Computed values

1. (010) SnSi3 surface (space group Imm2, #44), slab thickness 13.2 Å, H-passivated: HSE06 conduction band minimum below the vacuum level 3.75 eV
2. rhodium tribromide, nanosheet: PBEsol conduction band minimum below the vacuum level 4.48 eV
3. (110) NbReS2Te2 surface (space group Imm2, #44), 5.1-Å-thick slab: r2SCAN conduction band minimum below the vacuum level 4.92 eV
4. (110) CuGe3As4 surface (space group Pmn21, #31), 10.4-Å-thick slab: SCAN+rVV10 conduction band minimum below the vacuum level 4.65 eV